Computed values

1. SnZnAsP (I2₁2₁2₁), (001)-oriented surface: r2SCAN+rVV10 E_surf 0.88 J m⁻²
2. CoGa3 (P42/mnm), (001) surface, no spin: DFT-r2SCAN E_surf 1.18 J m⁻²
3. GaPt₅Mn₂ (Cmmm), (100)-oriented surface: DFT-r2SCAN E_surf 1.93 J m⁻²
4. V4Mo3Al (P4/mmm), (113) surface: DFT-r2SCAN E_surf 2.75 J m⁻²
5. Ir₇Dy₃B₂ (R3̄m), (101̄4)-oriented surface: DFT-r2SCAN E_surf 1.99 J m⁻²
6. MnMgLa₂O₆ (R3̄), (101̄4)-oriented surface: DFT-r2SCAN E_surf 1.31 J m⁻²
7. Cu₂SiS₃ (Cmc2₁), (310)-oriented surface: r2SCAN+rVV10 E_surf 0.58 J m⁻²
8. Sc2Ir (Fd-3m), (111) surface: DFT-r2SCAN E_surf 1.50 J m⁻²